DFT-r2SCAN run on AcRb2Te4Y [P2/m, no. 10] (remark: without LO-TO splitting) finished: highest zone-center phonon frequency = 154 cm⁻¹
DFT-r2SCAN run on Al2Lu6O [Fm-3m, no. 225] (remark: without LO-TO splitting) finished: highest zone-center phonon frequency = 360 cm⁻¹
DFT-PBEsol run on B2H6Ra [R3m, no. 160] (remark: without LO-TO splitting) finished: highest zone-center phonon frequency = 2286 cm⁻¹
DFT-PBEsol run on CLa2N2O2 [P-3m1, no. 164] (remark: without LO-TO splitting) finished: highest zone-center phonon frequency = 2075 cm⁻¹
DFT-PBEsol run on AlGaNP [P-4m2, no. 115] (remark: without LO-TO splitting) finished: highest zone-center phonon frequency = 578 cm⁻¹
DFT-HSE06 run on I6IrLiRb2 [P-3m1, no. 164], under 4 GPa pressure (remark: without LO-TO splitting) finished: highest zone-center phonon frequency = 302 cm⁻¹
MACE-MPA-0+D3(BJ) (machine-learned potential) run on Ca4Bi6O13 [Amm2], at 10 GPa (remark: without LO-TO splitting) finished: highest zone-center phonon frequency = 730 cm⁻¹
MEAM (force field) run on Cr3Si-type PtV3, +1.5% uniaxial deformation along [110], cell otherwise fixed (remark: without LO-TO splitting) finished: highest zone-center phonon frequency = 262 cm⁻¹